Compound	System	Theory	Remark	Bader charge of B (ground state) [e]	Bader charge of B (with the core hole, counting its charge) [e]	Adsorbate's gain of Bader electrons with the core hole (which overstates the charge transfer)
a-SiO2 with OH coverage of 4.1 nm⁻²	B atom (bonded to 3 O of the surface) of the adsorbed product of the step O-H* + (O)2BCl* → (O)3B* + HCl (earlier: BCl3 binds at O-H and loses Cl as HCl, then the grafted group loses Cl as HCl to another O-H), adsorbed at a surface density of 0.69 × 10¹⁴ per cm²	r2SCAN on r2SCAN+rVV10 geometries	one small patch, and a learned potential made the glass; the surface is metastable, as it has a lower form; the product may have lower forms	2.35	2.02	1.33